First-principles data

| crystal | space group | case | method | remark | highest-frequency Γ mode without LO–TO splitting [cm^-1] |
|---|---|---|---|---|---|
| Zr3S4Te2 | P-3m1, no. 164 | P = 6 GPa | r2SCAN+rVV10 | without LO-TO splitting | 351 |
| PbSnSSe | P2/m, no. 10 | - | GAM | without LO-TO splitting | 185 |
| Ba2SrNa | Pmmm, no. 47 | - | PBEsol | without LO-TO splitting | 109 |
| Bi3SbS3Te3 | Pm, no. 6 | - | rVV10 | without LO-TO splitting | 216 |
| AlPbO3 | P-31m, no. 162 | - | PBEsol | without LO-TO splitting | 663 |
| Co2PtNi | I4/mmm, no. 139 | ε_biax = -3% in the (100) plane | PET-OMat-S (machine-learned potential) | without LO-TO splitting | 268 |
| BaCaNi | P21/m, no. 11 | - | r2SCAN | without LO-TO splitting | 184 |
| HfCdZn | P4/nmm, no. 129 | - | PBEsol | without LO-TO splitting | 167 |